Formula  Case  Theory  Remark  Leaving-group distance d(Nb–O_lg) at the attacked Nb [Å]  Interatomic distance from the attacked Nb center to the O of the reacting molecule [Å]  Interatomic distance between the reacting molecule's O and the migrating H [Å]  Internuclear distance r from the migrating H to the leaving-group O [Å]
vitreous Nb<sub>2</sub>O<sub>5</sub>  reaction Nb-O + CH3OH → Nb-OCH3 + H-O of one molecule with one Nb-O bond, reactant geometry, molecule beside one Nb–O bond (3.39 Å) picked for low saddle-point energy, attacked Nb bound to 5 O, leaving O shared by 2 Nb, angles of 113° and 134° with this bond  r2SCAN+rVV10  a learned potential made the glass; other bonds change too  3.36  2.27  1.06  2.62